The (10-11) surface of HfNb3O6 (R-3) (ending in O over O and HfNb) was studied in r²SCAN, where its surface energy σ equals 1.04 J/m2.
Within r²SCAN, the (100) surface of half-Heusler MgNiBi (terminated by half a plane of Ni over MgBi) is found to have a surface energy σ of 1.05 J/m2.
The (021) surface of YSn2 (Cmcm, no. 63) (terminated by Sn over Sn and Y) was studied in r²SCAN, where its surface energy σ equals 0.89 J/m2.
The (0001) surface of Ba3CoSb2O9 (P63/mmc) (ending in half a plane of Co over BaO3) was studied in r2SCAN+U, where its surface energy σ equals 0.98 J/m2.